Simulation summary

tetragonal Br9Cu3K5 (I4mm) was studied in r²SCAN+rVV10, where its formation energy equals -1.28 eV per atom. monoclinic Cl4Mg5S3 (C2/m) (no spin) was studied in DFT (r2SCAN), where its formation energy equals -1.89 eV per atom.